Calculations on TiCo2Al (P4/mmm, no. 123) with SCAN yield a calculated Eg of 0.0 eV.

Calculations on CsCl-type RuSi (Pm-3m) with RPBE yield a DOS near EF (about ±0.2 eV) of 0.129 states/eV per atom, a G_VRH of 103.8 GPa, an E_VRH of 273.3 GPa, an elastic stiffness constant C11 of 484.3 GPa, an elastic stiffness constant C12 of 130.8 GPa and an elastic stiffness constant C44 of 71.54 GPa.

Calculations on pyrargyrite (Ag3SbS3) (R3c) (at 1 GPa) with PBE yield a lowest zone-center optical phonon frequency (negative if imaginary) of 16.86 1/cm, an average electronic part of the relative permittivity of 9.377 and an isotropically averaged refractive index n(λ → ∞) of 3.062. As measured, Ag3SbS3 (pyrargyrite, R3c) at ambient pressure has a refractive index of 3.1 (at 589 nm).

With HSE06, we obtain for a sheet of CdCl2 (+1% biaxial strain in its plane) a calculated minimum direct band gap of 5.500 eV.

Calculations on AuInAsBr (P3m1, no. 156) with PBE+D3(BJ) yield a formation enthalpy of -0.1 eV per atom.

With PBE0@PBE, we obtain for CdZn2Se3 (P3m1, no. 156) (under uniaxial strain of +0.5% in the [11-20] direction) a calculated minimum direct band gap of 2.401 eV.

Calculations on FeCoB2 (P21/m, no. 11) (-3% biaxial strain parallel to (100)) with PBEsol yield a calculated Eg of 0.0 eV.

With PET-OMAD-S (machine-learned potential), we obtain for InBGe (P63/mmc, no. 194) (remark: without LO-TO splitting) a top zone-centre optical mode of 692 1/cm.